{"formula": "C10F4N4S4", "sg": "P21/c", "case": "on the lattice of C10H4N4S4", "xc": "HSE06+D3(BJ)", "average electron effective mass [m_0]": 2.35}
{"formula": "SrBa2PbTe4", "sg": "P2/m", "xc": "GGA-PBEsol", "remark": "doubtful", "average electron effective mass [m_0]": 0.39}
{"formula": "Mg3Cd2ZnS6", "sg": "P-4m2", "xc": "r²SCAN", "average electron effective mass [m_0]": 0.24}
{"formula": "C17H13F3O5S", "sg": "P-1", "xc": "HISS", "remark": "doubtful", "average electron effective mass [m_0]": 4.22}
{"formula": "ilmenite-type MgGeO3", "sg": "R-3", "xc": "HSE", "average electron effective mass [m_0]": 0.35}
{"formula": "Pb2AlBiO6", "sg": "I4/m", "xc": "r²SCAN", "average electron effective mass [m_0]": 0.81}
{"formula": "C18H12P4", "sg": "P-1", "case": "pressurized to 1 GPa", "xc": "LDA", "average electron effective mass [m_0]": 0.96}
{"formula": "HfZrPdS6", "sg": "P1", "case": "-2% equibiaxial strain in (010)", "xc": "r²SCAN+D3(BJ)", "average electron effective mass [m_0]": 0.60}